First-principles data

a-InGaZnO<sub>4</sub> model prepared by cooling at 270 K/ps, Ga atom (bonded to 4 O; 3.63 Å from the defect) at interstitial H (charge -1; as a hydroxyl; nearest metals Zn at 2.5 Å, In at 2.5 Å, In at 2.7 Å, Zn at 2.7 Å and Zn at 2.8 Å) / LAK on r2SCAN geometries (remark: such values missed their lab check; a learned potential made the glass; the structure isn't a minimum in HSE06; it may ionize in a larger cell; metals trap two of the electrons, and in HSE06 such forms are almost never as stable as charge +1; includes a lasting rearrangement of the glass) / ⁷¹Ga NMR quadrupolar coupling parameter C_Q: 16.0 MHz